At the rev-vdW-DF2 level, SiBr2 adsorbed on Si-terminated HfSi(210) (axes b < c < a) (remark: this method missed its lab check; some starts fell apart, so it may be short-lived) shows an E_ads (negative if bound) of -2.90 eV and a formation energy E_f with respect to gaseous HBr, SiH4 and H2 of -3.12 eV.

At the rev-vdW-DF2 level, Ru(CO)4 adsorbed on the Ru(0001) surface precovered with 5.0 × 10^14 O atoms/cm² (slab cell with a surface area of 1.59 nm²) (remark: this method missed its lab check on clean surfaces; a ligand is bound by another atom than usual) shows an E_ads (negative if bound) of -3.49 eV.

At the r²SCAN+rVV10//rev-vdW-DF2 level, CH3 adsorbed on the silicon-terminated (112) face of tetragonal WSi2 already covered with 18.5 tungsten atoms per square nanometer (slab cell with a surface area of 1.24 nm²) (remark: the same calculation in rev-vdW-DF2 missed its lab check on clean surfaces; the layer is metastable) shows an E_ads (negative if bound) of -3.16 eV and a shift in adsorption energy vs. the clean surface (positive if weaker) of -0.29 eV.

According to optB88-vdW//rev-vdW-DF2, atomic chlorine on the Si-terminated (011) surface of MnP-type RhSi (lattice axes b < a < c), precovered with 20.2 Rh atoms per nm² (slab cell with a surface area of 1.58 nm²) (remark: the same calculation in rev-vdW-DF2 missed its lab check on clean surfaces) has an E_ads (negative if bound) of -3.77 eV and a shift in adsorption energy vs. the clean surface (positive if weaker) of -0.14 eV.

According to ωB97M-V//r²SCAN+rVV10, SiH2Cl2 adsorbed on 4H-SiC(000-1), with one H on each top C atom (coverage 1.02 per nm², intact) (remark: not checked against measurements) has an adsorption energy E_ads (negative = exothermic) of -0.36 eV.

According to optB88-vdW//rev-vdW-DF2, N2H4(ads) on Rh(211) with an initial acetylacetonate coverage of 1.7 per nm² (1.78 nm² cell, acac: acetylacetonate) (remark: the same calculation in rev-vdW-DF2 missed its lab check on clean surfaces) has an E_ads (negative if bound) of -1.82 eV.

According to RPBE//rev-vdW-DF2, CH3 adsorbed on Al-terminated γ-TiAl(110) precovered with 3.7 CH3CH(CH3)O per nm² (1.37 nm² cell) (remark: the same calculation in rev-vdW-DF2 missed its lab check on clean surfaces; the search may have missed a lower arrangement of the layer) has an E_ads (negative if bound) of -1.21 eV and a shift in adsorption energy vs. the clean surface (positive if weaker) of 0.36 eV.

At the r²SCAN+rVV10 level, ClF3 on the clean wurtzite ZnO(10-10) surface (intact molecule, surface coverage 0.75 nm^-2) (remark: not checked against measurements; at best metastable, as a reacted form is lower in r2SCAN+rVV10) shows an adsorption energy E_ads (negative = exothermic) of -2.15 eV.